Computed values

1. Ba2(AsO4)F in P2_1/c, no. 14: r²SCAN formation energy from the elements -2.81 eV atom⁻¹
2. GaCrMoTe4 in P3m1, no. 156: r2SCAN+rVV10 formation energy from the elements -0.22 eV atom⁻¹
3. Ni2MoO6 in P1, no. 1: r2SCAN+U formation energy from the elements -1.39 eV atom⁻¹
4. AgZn3O4 in P4_2/mmc, no. 131: r²SCAN formation energy from the elements -1.24 eV atom⁻¹